First-principles data

- Mg2CdZnO4 (space group Amm2): r²SCANh+SOC computed direct gap Eg,dir 2.636 eV
- thortveitite-type Sc2Ge2O7 (space group C2/m): HSE06 computed direct gap Eg,dir 6.364 eV